Simulation summary

| Compound | System | Functional | Remark | Largest cumulative energy rise from any state to a later one on the reaction and desorption pathway [eV] |
|---|---|---|---|---|
| amorphous SiO2 with 4.1 OH per nm² | etch step (*O)3Si(OH) + HF(g) + MeOH(g) → (*O)3SiF + CH3OH(g) + H2O(g) (HF replacing OH, with MeOH as the proton's relay), at a site where one Si atom starts bonded to O at 1.59, O at 1.61, O at 1.64, O at 1.65 Å, 1.45 nm² cell | ωB97M-V//r2SCAN+rVV10 with a CCSD(T) cluster correction | r2SCAN+rVV10 missed its lab check on barriers; a better way to the gas may need less; one patch of a glass that a learned potential made; one site of one small amorphous model; the surface is metastable, as it has a lower form | 1.17 |